DFT results

Formula; Symmetry; Case; Theory; Remark; Formation energy [eV/atom]
WZr₂S₂Se₄; P3m1; -; rev-vdW-DF2; -; -0.99
Fe3In4; C2/m; -; r2SCAN; -; 0.19
TiAl5TaMn2; Cm; -; optPBE-vdW; doubtful: it includes the strain energy of another functional's geometry; -0.20
In₉Al₃O₂; P3̄m1; -; r2SCAN; doubtful: it includes the strain energy of another functional's geometry; -0.11
Ge₃Sn₈C; P3m1; -; PBEsol; -; 0.30
Zr₂FeRh; Cmmm; -; r2SCAN; -; -0.48
Si₅Sn; Cmmm; -; RPA@r²SCAN; doubtful: it includes the strain energy of another functional's geometry; 0.67
In₂Al₄N₅P; P3m1; -; vdW-DF3-opt2; -; -0.78
Lu3NiAl3Ge2; P-62m; -; r²SCAN-L; doubtful: it includes the strain energy of another functional's geometry; -0.73
In₄BP₃As₂; Imm2; -; revTPSS; doubtful: it includes the strain energy of another functional's geometry; -0.02
WRh₃; I4/mmm; -; vdW-DF-cx; -; -0.24
V₁₅Mn; Cmmm; -; PET-OMat-S (machine-learned potential); -; -0.04
CaLaY₂Te₄; Imma; Imma ordering, 62% unlike pairs; TM; -; -1.52
Ta₃PdNi₂; P4/mmm; -; rVV10; doubtful: it includes the strain energy of another functional's geometry; -0.16
CsScHgF₆; P312; -; r2SCAN; -; -3.09
AlWN₃; Pmc2₁; -; WC; doubtful: it includes the strain energy of another functional's geometry; -0.69